compound & symmetry & system & theory & result \\
\hline
orthorhombic cadmium diphosphide & - & - & AMSET without the carriers' screening of phonons (r2SCAN's bands fitted to HSE06's, with spin-orbit coupling) & electron mobility at 900 K (AMSET) 16 cm²/Vs; AMSET-calculated power factor (PF) at 900 K, maximised over electron concentration 23.2 μW/(cm K²); thermoelectric power from AMSET for 10¹⁹ electrons/cm³ at 900 K -495 μV K⁻¹; zT_max (n-type, 900 K, assumed κ_lat) 1.24; AMSET-calculated n-type mobility at 900 K along the axis with the second-highest mobility 15 cm²/Vs; Fröhlich scattering rate for electrons in the pristine material at 900 K 127.8 per ps \\
Cd1 Cu4 O8 Zn1 & I-4m2 & - & AMSET without the carriers' screening of phonons (r2SCAN's bands fitted to HSE06's, with spin-orbit coupling) & electron mobility at 900 K (AMSET) 4 cm²/Vs; AMSET-calculated power factor (PF) at 900 K, maximised over electron concentration 16.1 μW/(cm K²); thermoelectric power from AMSET for 10¹⁹ electrons/cm³ at 900 K -563 μV K⁻¹; zT_max (n-type, 900 K, assumed κ_lat) 0.86; AMSET-calculated n-type mobility at 900 K along the axis with the second-highest mobility 5 cm²/Vs; Fröhlich scattering rate for electrons in the pristine material at 900 K 344.2 per ps \\
scheelite-type lead tungstate & - & temperature: 900, bands: hse06, carriers: electrons, doping: 19 & AMSET without the carriers' screening of phonons (r2SCAN's bands fitted to HSE06's, with spin-orbit coupling) & electron mobility at 900 K (AMSET) 1 cm²/Vs; AMSET-calculated n-type mobility at 900 K along the axis with the second-highest mobility 2 cm²/Vs; fraction of electron scattering due to polar phonons in the pure crystal at 900 K 100 %; Fröhlich scattering rate for electrons in the pristine material at 900 K 1033.7 per ps; μ_n from AMSET at 900 K and 10¹⁹ electrons/cm³ 1 cm²/Vs; AMSET n-type conductivity at 900 K for n = 10¹⁹ cm⁻³ 2 S/cm \\
wurtzite gallium phosphide & P63mc & temperature: 900, bands: hse06, carriers: electrons, doping: 19 & AMSET without the carriers' screening of phonons (r2SCAN's bands fitted to HSE06's, with spin-orbit coupling) & electron mobility at 900 K (AMSET) 64 cm²/Vs; AMSET-calculated n-type mobility at 900 K along the axis with the second-highest mobility 71 cm²/Vs; fraction of electron scattering due to polar phonons in the pure crystal at 900 K 68 %; Fröhlich scattering rate for electrons in the pristine material at 900 K 54.8 per ps; μ_n from AMSET at 900 K and 10¹⁹ electrons/cm³ 49 cm²/Vs; AMSET n-type conductivity at 900 K for n = 10¹⁹ cm⁻³ 79 S/cm \\